r²SCAN+rVV10 predicts that orthorhombic Hg3Cs2S4 in Ibam, #72 has a net moment of 0.0 μB/atom. optB86b-vdW predicts that tetragonal LuOCl (lutetium oxychloride) in P4/nmm, #129 has a net moment of 0.0 μB/atom. DFT-r2SCAN gives orthorhombic Pt2Y3Ge2Sb in Cmcm, #63 a net moment of 0.0 μB/atom. DFT-r2SCAN gives orthorhombic PtSrLi in Pnma, #62 a net moment of 0.0 μB/atom.